Calculations on Al2B3N5 in Cm (ε_biax = -3% in the (001) plane) with PW91 yield a computed E_g (direct) of 3.025 eV.